DFT results

r²SCAN+U predicts that the (110) facet of CaNiCoF$_{6}$ (P4$_{2}$nm, tetragonal) (outermost layer 2 F, subsurface F) has a filled surface-state position with respect to the VB maximum of 0.41 eV, an energy separation of unfilled surface states below the conduction-band bottom of 0.60 eV and an isotropic part of the surface stress tensor (positive for tension) of 0.8 N/m. r²SCAN+rVV10 gives the (110) surface of Pb3P2S8 (P213) (ending in S over half a plane of Pb2S4, S, P, S, Pb, Pb and S) a filled surface-state position with respect to the VB maximum of 0.21 eV and an isotropic part of the surface stress tensor (positive for tension) of -0.1 N/m. r2SCAN meta-GGA gives the (10$\bar{1}$0) facet of LaAgO$_{2}$ (P6$_{3}$/mmc, hexagonal) (outermost layer AgO$_{2}$, subsurface 2 La) a filled surface-state position with respect to the VB maximum of 0.40 eV and an isotropic part of the surface stress tensor (positive for tension) of 0.0 N/m. r2SCAN meta-GGA gives the (100) facet of Ba(AsF$_{6}$)(BF$_{4}$) (Pnma, orthorhombic) (outermost layer 3 F, subsurface F, As and 3 F) a filled surface-state position with respect to the VB maximum of 0.80 eV and an isotropic part of the surface stress tensor (positive for tension) of 0.4 N/m. r²SCAN+U gives the (11$\bar{2}$0) facet of Ba$_{3}$Cr$_{2}$MoO$_{9}$ (P6$_{3}$/mmc, hexagonal) (outermost layer 2 O, subsurface O) a filled surface-state position with respect to the VB maximum of 0.20 eV and an isotropic part of the surface stress tensor (positive for tension) of 0.2 N/m. r2SCAN meta-GGA predicts that the (010) surface of LiAuS (Fddd) (ending in S over half a plane of Li and 2 Au) has a filled surface-state position with respect to the VB maximum of 0.23 eV and an isotropic part of the surface stress tensor (positive for tension) of 0.0 N/m. r2SCAN meta-GGA gives the (001) facet of Bi$_{2}$TeO$_{6}$ (Cmce, orthorhombic) (outermost layer a half-occupied layer of O, subsurface O) a filled surface-state position with respect to the VB maximum of 0.22 eV and an isotropic part of the surface stress tensor (positive for tension) of 0.5 N/m. r²SCAN+U gives the (021) surface of Ba3MnSb2O9 (C2/c) (ending in BaO over half a plane of Mn and Ba2O6) a filled surface-state position with respect to the VB maximum of 0.25 eV, an energy separation of unfilled surface states below the conduction-band bottom of 1.21 eV and an isotropic part of the surface stress tensor (positive for tension) of 0.7 N/m. r²SCAN+U predicts that the (001) facet of CaCrP$_{2}$O$_{7}$ (P$\bar{1}$, triclinic) (outermost layer CaO, subsurface O) has a filled surface-state position with respect to the VB maximum of 0.30 eV and an isotropic part of the surface stress tensor (positive for tension) of 0.6 N/m. r2SCAN meta-GGA predicts that the (010) facet of Sn$_{3}$GeO$_{8}$ (Immm, orthorhombic) (outermost layer 2 O, subsurface Sn$_{3}$GeO$_{4}$) has a filled surface-state position with respect to the VB maximum of 0.65 eV and an isotropic part of the surface stress tensor (positive for tension) of 0.8 N/m. r2SCAN meta-GGA predicts that the (110) facet of BaP$_{10}$ (Cmc2$_{1}$, orthorhombic) (outermost layer P, subsurface P and P) has a filled surface-state position with respect to the VB maximum of 0.36 eV, an energy separation of unfilled surface states below the conduction-band bottom of 0.30 eV and an isotropic part of the surface stress tensor (positive for tension) of 0.8 N/m. r²SCAN+rVV10 gives the (100) facet of HfSe$_{2}$S (P2$_{1}$/m, monoclinic) (outermost layer Se, subsurface Hf) a filled surface-state position with respect to the VB maximum of 0.19 eV and an isotropic part of the surface stress tensor (positive for tension) of 0.0 N/m. r2SCAN meta-GGA predicts that the (001) surface of SnSiO3 (P2/c) (ending in half a plane of O over O, O and Sn2O) has a filled surface-state position with respect to the VB maximum of 0.13 eV, an energy separation of unfilled surface states below the conduction-band bottom of 0.49 eV and an isotropic part of the surface stress tensor (positive for tension) of 0.5 N/m. r2SCAN meta-GGA gives the (111) facet of β-cristobalite silicon(IV) oxide (Fd$\bar{3}$m, cubic) (outermost layer a half-occupied layer of O, subsurface Si) a filled surface-state position with respect to the VB maximum of 3.60 eV, an energy separation of unfilled surface states below the conduction-band bottom of 1.11 eV and an isotropic part of the surface stress tensor (positive for tension) of 2.4 N/m. r2SCAN meta-GGA predicts that the (110) facet of YWN$_{3}$ (C2/c, monoclinic) (outermost layer a half-occupied layer of N, subsurface Y) has a filled surface-state position with respect to the VB maximum of 0.67 eV, an energy separation of unfilled surface states below the conduction-band bottom of 0.14 eV and an isotropic part of the surface stress tensor (positive for tension) of 0.9 N/m. r2SCAN meta-GGA predicts that the (001) facet of BaVO$_{2}$(AsO$_{4}$) (P2$_{1}$/c, monoclinic) (outermost layer O, subsurface BaV) has a filled surface-state position with respect to the VB maximum of 0.21 eV and an isotropic part of the surface stress tensor (positive for tension) of 0.6 N/m. r²SCAN+rVV10 gives the (001) facet of caesium tetrabromozincate (Cs$_{2}$ZnBr$_{4}$) (Pnma, orthorhombic) (outermost layer Cs, subsurface 2 Br) a filled surface-state position with respect to the VB maximum of 0.14 eV and an isotropic part of the surface stress tensor (positive for tension) of 0.1 N/m. r²SCAN+U gives the (101) facet of BaV$_{4}$O$_{9}$ (P2/c, monoclinic) (outermost layer a half-occupied layer of BaO$_{5}$, subsurface 2 O) a filled surface-state position with respect to the VB maximum of 0.34 eV and an isotropic part of the surface stress tensor (positive for tension) of 0.1 N/m. r2SCAN meta-GGA predicts that the (101) facet of Sr$_{2}$ZnO$_{3}$ (Pnma, orthorhombic) (outermost layer Zn, subsurface O) has a filled surface-state position with respect to the VB maximum of 0.38 eV, an energy separation of unfilled surface states below the conduction-band bottom of 0.31 eV and an isotropic part of the surface stress tensor (positive for tension) of 0.8 N/m. r²SCAN+U predicts that the (010) surface of Ba4FeTaO8 (Cmmm) (ending in Ba2O2 over FeTaO4) has a filled surface-state position with respect to the VB maximum of 0.13 eV and an isotropic part of the surface stress tensor (positive for tension) of 1.4 N/m. r2SCAN meta-GGA gives the (100) surface of Mg2GeO4 (Fd-3m) (ending in half a plane of Mg2O4 over Ge) a filled surface-state position with respect to the VB maximum of 1.46 eV and an isotropic part of the surface stress tensor (positive for tension) of -0.5 N/m. r2SCAN meta-GGA predicts that the (10$\bar{1}$0) facet of rosiaite-type strontium metaantimonate (outermost layer a half-occupied layer of SrO$_{2}$, subsurface Sb) has a filled surface-state position with respect to the VB maximum of 0.74 eV, an energy separation of unfilled surface states below the conduction-band bottom of 0.13 eV and an isotropic part of the surface stress tensor (positive for tension) of 0.2 N/m. r2SCAN meta-GGA predicts that the (001) facet of yttrium oxysulphate (Y$_{2}$O$_{2}$(SO$_{4}$)) (C2/c, monoclinic) (outermost layer Y, subsurface O) has a filled surface-state position with respect to the VB maximum of 0.48 eV, an energy separation of unfilled surface states below the conduction-band bottom of 0.84 eV and an isotropic part of the surface stress tensor (positive for tension) of 0.5 N/m. r2SCAN meta-GGA predicts that the (011) facet of Sr$_{2}$VO$_{4}$Cl (Pbcm, orthorhombic) (outermost layer O, subsurface Cl) has a filled surface-state position with respect to the VB maximum of 0.47 eV, an energy separation of unfilled surface states below the conduction-band bottom of 0.16 eV and an isotropic part of the surface stress tensor (positive for tension) of 1.2 N/m. r2SCAN meta-GGA predicts that the (10$\bar{1}$4) facet of zinc hexafluorostannate (ZnSnF$_{6}$) (R$\bar{3}$, rhombohedral) (outermost layer a half-occupied layer of F, subsurface a half-occupied layer of F and ZnSnF$_{2}$) has a filled surface-state position with respect to the VB maximum of 0.80 eV and an isotropic part of the surface stress tensor (positive for tension) of 0.5 N/m. r2SCAN meta-GGA predicts that the (11-1) surface of Na4P4O8N4H4·2H2O (C2/c) (ending in H (out of PONH3) over OH (out of NaO2NH2), H (out of NaO2H), O, NaO2 (out of NaO2H), NaONH (out of NaO2NH2), PH, Na, PONH2 (out of PONH3) and NaPO) has a filled surface-state position with respect to the VB maximum of 0.20 eV, an energy separation of unfilled surface states below the conduction-band bottom of 0.22 eV and an isotropic part of the surface stress tensor (positive for tension) of 0.0 N/m. r2SCAN meta-GGA gives the (10$\bar{1}$0) facet of LaInWO$_{6}$ (P$\bar{3}$1c, trigonal) (outermost layer In (out of InW), subsurface 2 O, 2 O, W (out of InW) and 2 O) a filled surface-state position with respect to the VB maximum of 0.18 eV, an energy separation of unfilled surface states below the conduction-band bottom of 0.55 eV and an isotropic part of the surface stress tensor (positive for tension) of 0.0 N/m. r2SCAN meta-GGA predicts that the (010) facet of silver(I) disulfate (Ag$_{2}$S$_{2}$O$_{7}$) (P$\bar{1}$, triclinic) (outermost layer O, subsurface O) has a filled surface-state position with respect to the VB maximum of 0.34 eV and an isotropic part of the surface stress tensor (positive for tension) of 0.7 N/m. r2SCAN meta-GGA predicts that the (101) surface of SrAgSF (P4/nmm) (ending in S over AgF) has a filled surface-state position with respect to the VB maximum of 0.65 eV and an isotropic part of the surface stress tensor (positive for tension) of 0.2 N/m. r2SCAN meta-GGA predicts that the (10$\bar{1}$) facet of barium trimolybdate (BaMo$_{3}$O$_{10}$) (P2$_{1}$/c, monoclinic) (outermost layer 2 O, subsurface O, Mo, MoO, O, a half-occupied layer of O, Ba, O, Mo, 2 O, O, 2 O, O and Mo, pattern: 1 of 2 that end so) has a filled surface-state position with respect to the VB maximum of 0.41 eV and an isotropic part of the surface stress tensor (positive for tension) of 0.3 N/m. r²SCAN+U gives the (110) surface of CrTiWO6 (P42nm) (ending in 3 O over Cr2Ti2W2O6) a filled surface-state position with respect to the VB maximum of 0.89 eV and an isotropic part of the surface stress tensor (positive for tension) of 1.1 N/m. r²SCAN+U gives the (110) facet of Ba$_{3}$CoRu$_{2}$O$_{9}$ (Cmcm, orthorhombic) (outermost layer a half-occupied layer of Ba$_{2}$Co$_{2}$, subsurface O) a filled surface-state position with respect to the VB maximum of 0.20 eV and an isotropic part of the surface stress tensor (positive for tension) of 0.1 N/m.